Computed values

[r2SCANh] NaLaHg2Ti4O12 (space group Imm2, no. 44): formation energy = -2.75 eV/atom
[r2SCAN+rVV10] BeGa2S4 (space group I-4, no. 82): formation energy = -0.95 eV/atom
[DFT-r2SCAN] Mg4SnAs2Se3 (space group I-4m2, no. 119): formation energy = -1.04 eV/atom
[DFT-r2SCAN] NaTlS (space group Pnma, no. 62): formation energy = -0.81 eV/atom
[r2SCAN+U] Cr9O14 (space group R32): formation energy = -2.30 eV/atom
[DFT-PBEsol] Y2CrN3 (space group Immm, no. 71): formation energy = -1.38 eV/atom
[DFT-r2SCAN] KNaNbOF5 (space group Pna21, no. 33): formation energy = -3.24 eV/atom
[DFT-r2SCAN] Sc2SbO2 (space group I4/mmm, no. 139): formation energy = -2.81 eV/atom
[DFT-r2SCAN] Ti2RuO6 (space group P42/mnm, no. 136): formation energy = -2.56 eV/atom
[DFT-r2SCAN] Al2O3 (space group Cm, no. 8): formation energy = -3.27 eV/atom; vs experiment: Al2O3 (phase not stated): formation enthalpy -1676 kJ/mol, or -3.474 eV/atom (298.15 K)
[DFT-r2SCAN] Li4CoH5 (space group I4/m, no. 87): formation energy = -0.38 eV/atom
[DFT-r2SCAN] Sr3LaTiNb3O12 (space group R-3m, no. 166): formation energy = -3.18 eV/atom
[HSE06+D3] HgZnSeS (space group R3m, no. 160): formation energy = -0.55 eV/atom
[r2SCAN+rVV10] ZnSnN2 (space group Pmc21, no. 26): formation energy = -0.15 eV/atom
[DFT-r2SCAN] Sr3Hg2H4 (space group I4/mmm, no. 139): formation energy = -0.58 eV/atom
[DFT-r2SCAN] MoBe2C2 (space group P63/mmc, no. 194): formation energy = -0.24 eV/atom
[DFT-r2SCAN] Ca2Sn3O8 (space group C2/m, no. 12): formation energy = -2.28 eV/atom
[r2SCAN+rVV10] YbTe (space group Fm-3m, no. 225): formation energy = -1.84 eV/atom
[DFT-PBEsol] Sc3Ge2Se3 (space group I4/mmm, no. 139): formation energy = -1.32 eV/atom
[r2SCAN+rVV10] Sr2RuC18H18Br6 (space group P-1, no. 2): formation energy = -0.38 eV/atom
[DFT-r2SCAN] Li3PtGe2 (space group I41/amd): formation energy = -0.58 eV/atom
[DFT-r2SCAN] Cu3CoAl2O6 (space group C2/m, no. 12): formation energy = -1.90 eV/atom
[r2SCAN+U] MgV3O7 (space group Pmmn): formation energy = -2.57 eV/atom
[DFT-r2SCAN] Ti13Co2 (space group P-1): formation energy = -0.01 eV/atom
[DFT-r2SCAN] SiB4O8 (space group C2, no. 5): formation energy = -2.60 eV/atom
[DFT-r2SCAN] Y2ScN2Cl (space group P63/mmc, no. 194): formation energy = -1.83 eV/atom
[r2SCAN+rVV10] TmTh2Pt2AgSn3 (space group Imm2, no. 44): formation energy = -0.96 eV/atom
[r2SCAN+rVV10] MgTe8 (space group P1): formation energy = -0.15 eV/atom
[DFT-r2SCAN] MnCN2 (space group P63/mmc, no. 194): formation energy = -0.31 eV/atom
[HSEsol] Ba3V2S8 (space group R-3m): formation energy = -1.62 eV/atom
[r2SCANh] Ba2AuP (space group Fm-3m, no. 225): formation energy = -1.07 eV/atom
[r2SCAN+rVV10] AgInSe2 (space group Pmc21): formation energy = -0.49 eV/atom; vs experiment: AgInSe2 (I-42d): formation enthalpy -241.8 kJ/mol